First-principles data

Q: What does r²SCAN+rVV10 give for a wurtzite-phase Ga0.67Sc0.33N (0001) layer between two grounded B-terminated TiB2 (0001) contacts (8 cation planes thick, ordered alloy with zigzag chains of the rarer cation, AlB2-type TiB2 strained to fit the film, single domain, at the interface that the polarization points away from) (remark: not checked against measurements; the electrode is strained by up to 5.3%; an electrode reconstructed; an interface reacted)?
A: The areal density of contacts from the film's N to the electrode's B is 17.6 per nm², the shortest length of contacts from the film's N to the electrode's B is 1.44 Å, the mean length of contacts from the film's N to the electrode's B is 1.57 Å, the areal density of contacts from the film's N to the electrode's Ti is 10.6 per nm², the shortest length of contacts from the film's N to the electrode's Ti is 2.22 Å and the mean length of contacts from the film's N to the electrode's Ti is 2.24 Å.